Simulation summary

[r2SCAN meta-GGA] hauerite (manganese disulphide) [Pa3̄]: pressure derivative of the band gap = -63.9 meV/GPa, calculated dE_g/d ln V = 4.21 eV, calculated rate of change of the minimum vertical gap with the natural logarithm of volume = 3.65 eV, fractional change in magnetic moment per fractional change in volume = 0.24, bulk modulus of elasticity = 65.9 GPa; vs experiment: bulk modulus = 76 GPa (hauerite, static compression)
[r2SCAN meta-GGA] Ba2BiV3O11 [P21/c]: pressure derivative of the band gap = -17.8 meV/GPa, calculated dE_g/d ln V = 0.99 eV, bulk modulus of elasticity = 55.8 GPa
[r2SCAN meta-GGA] GdMoO4Cl [C2/m]: pressure derivative of the band gap = 1.2 meV/GPa, calculated dE_g/d ln V = -0.09 eV, calculated rate of change of the minimum vertical gap with the natural logarithm of volume = -0.84 eV, fractional change in magnetic moment per fractional change in volume = 0.01, bulk modulus of elasticity = 74.8 GPa
[r²SCAN+rVV10] Na₂KSb [Fm3̄m]: pressure derivative of the band gap = 207 meV/GPa, calculated dE_g/d ln V = -4.61 eV, calculated rate of change of the minimum vertical gap with the natural logarithm of volume = -4.61 eV, bulk modulus of elasticity = 22.3 GPa
[r²SCAN+U] nickel(II) molybdate [P2₁/c]: pressure derivative of the band gap = -16.5 meV/GPa, calculated dE_g/d ln V = 1.45 eV, fractional change in magnetic moment per fractional change in volume = 0.07, bulk modulus of elasticity = 88.2 GPa
[r²SCAN+U] SnMn₂Sr₂O₈ [C2/m]: pressure derivative of the band gap = 26.5 meV/GPa, calculated dE_g/d ln V = -3.30 eV, calculated rate of change of the minimum vertical gap with the natural logarithm of volume = -3.49 eV, fractional change in magnetic moment per fractional change in volume = 0.49, bulk modulus of elasticity = 124 GPa
[r²SCAN+rVV10] Al₄P₆S₁₈ [C2]: pressure derivative of the band gap = -54.8 meV/GPa, calculated dE_g/d ln V = 1.43 eV, bulk modulus of elasticity = 26.2 GPa
[r²SCAN+rVV10] GaCd₂AgTe₄ [I4̄2m]: pressure derivative of the band gap = 72.3 meV/GPa, calculated dE_g/d ln V = -3.29 eV, calculated rate of change of the minimum vertical gap with the natural logarithm of volume = -3.29 eV, bulk modulus of elasticity = 45.5 GPa
[r2SCAN meta-GGA] AuAsP₂O₈ [C2/m]: pressure derivative of the band gap = -82.7 meV/GPa, calculated dE_g/d ln V = 2.27 eV, calculated rate of change of the minimum vertical gap with the natural logarithm of volume = 0.60 eV, bulk modulus of elasticity = 27.4 GPa
[r²SCAN+U] MoNb₂O₆ [C2/m]: pressure derivative of the band gap = -4.7 meV/GPa, calculated dE_g/d ln V = 0.98 eV, calculated rate of change of the minimum vertical gap with the natural logarithm of volume = 0.48 eV, fractional change in magnetic moment per fractional change in volume = 0.50, bulk modulus of elasticity = 206 GPa
[r2SCAN meta-GGA] NaLaTiO4 [P4/nmm]: pressure derivative of the band gap = 24.7 meV/GPa, calculated dE_g/d ln V = -3.02 eV, calculated rate of change of the minimum vertical gap with the natural logarithm of volume = -3.20 eV, bulk modulus of elasticity = 122 GPa
[r2SCAN meta-GGA] lithium hydrogen fluoride [R3̄m]: pressure derivative of the band gap = 93.9 meV/GPa, calculated dE_g/d ln V = -4.62 eV, calculated rate of change of the minimum vertical gap with the natural logarithm of volume = -5.62 eV, bulk modulus of elasticity = 49.2 GPa